Simulation summary

With r2SCAN+D4, we obtain for ordered ZnSe$_{0.375}$Te$_{0.625}$ (Cm) (remark: doubtful: it includes the strain energy of another functional's geometry) a formation energy of -0.63 eV/atom. Calculations on Ag2 Cu6 Ni3 Rh1 (I4mm) with DFT (PBEsol) yield a formation energy of 0.10 eV/atom. With DFT (r2SCAN), we obtain for Fe4 Pt1 Re3 (Fmm2) (remark: doubtful: it includes the strain energy of another functional's geometry) a formation energy of 0.28 eV/atom. Calculations on Ag2 Al2 Cd1 Hg3 S8 (C2) with DFT-LDA (remark: doubtful: it includes the strain energy of another functional's geometry) yield a formation energy of -0.58 eV/atom.